DFT (PBEsol) run on YScGaN₃ (space group P3m1) finished: calculated largest eigenvalue gap in the neighborhood of the Fermi level = 0.711 eV, calculated HOMO-LUMO energy gap ΔEHL = 0.711 eV
hybrid DFT (HSE06) run on As₄P₃Cl₃ (space group Pc) finished: calculated largest eigenvalue gap in the neighborhood of the Fermi level = 1.302 eV, calculated HOMO-LUMO energy gap ΔEHL = 1.302 eV
MACE-MPA-0 (machine-learned potential) run on K₂Se (potassium selenide) (space group I4/mmm), Bi_Se center, +1.5% biaxial strain in the (001) plane, 1/8 doping (remark: doubtful) finished: substitution energy = 2.9 eV
DFT (r2SCAN) run on TaVN (space group P4/nmm), (100) slab, film thickness 6.1 Å finished: D(E) averaged from about 0.2 eV below to about 0.2 eV above EF = 0.475 states/eV per atom, spin polarization near the Fermi level = 34.60 %, largest atomic spin magnetic moment = 1.561 μ_B